compound  space group  system  functional  remark  result  measured
CoPtCu5  R3m  on the lattice of CoPtNi5  PBEsol  -  magnetization M 0.21 μ_B/atom  -
cubic perovskite AgZnF₃  -  -  r2SCAN  -  a-axis length 3.991 angstrom; density 6.016 g/cm3; average distance from each atom to its closest neighbor 2.161 angstrom  a = 3.98 Å (cubic perovskite)
FeSbSe  P2₁/c, monoclinic  ε_biax = -1.2% in the (001) plane  HSE06  -  volume 17.3 Å³ per atom  -
BaLaPt₄  F4̄3m, cubic  -  PBEsol  -  a-axis length 7.809 angstrom; density 14.74 g/cm3; average distance from each atom to its closest neighbor 2.917 angstrom  -
CdAsP  C2  -  LDA  -  electronic DOS in a window of about ±0.2 eV centered on the Fermi energy 0.311 states/eV per atom  -
Tl4C2SeS5  C2  -  r2SCAN  doubtful  effective mass of electrons 1.87 mₑ  -
SnC₆Si  Amm2, orthorhombic  +2% [010] uniaxial strain  r2SCAN+rVV10  -  volume 15.8 Å³ per atom  -
La6InGe2  P-62m  -  r2SCAN+SOC  -  calculated E_gap 0.00 eV  -
FePbGe  P4/mbm, tetragonal  -  r2SCAN  -  electronic DOS in a window of about ±0.4 eV centered on the Fermi energy 0.564 states/eV per atom; spin polarization near EF -30.55 %; largest atomic spin magnetic moment 2.748 Bohr magnetons  -
YSeF  C2/m  -  r2SCAN+D3(BJ)  -  bulk modulus B0 68 GPa  -
Ga4Al3PAs6  R3m  -  PBEsol  -  calculated direct band gap 0.875 eV  -
Ti₆Bi₂O  C2/m, monoclinic  -  HISS  -  calculated E_gap 0.00 eV  -
CrSiS3  R-3  -  r2SCAN+rVV10  not the ground state  magnetization M 0.60 μ_B/atom  -
LaInS₂  R3̄m, rhombohedral  ε_biax = -3% in the (0001) plane  HSE06  -  effective mass of electrons 0.93 mₑ  -
BaPb3  R-3m  +0.75% uniaxial strain along [0001]  PBEsol  -  electronic DOS in a window of about ±0.4 eV centered on the Fermi energy 0.508 states/eV per atom; uniaxial stress (tension positive) 0.446 GPa  -
87R-carborundum  -  -  r2SCAN  -  calculated direct band gap 3.515 eV  SiC (3C, F-43m): smallest direct gap 6.0 eV (298 K)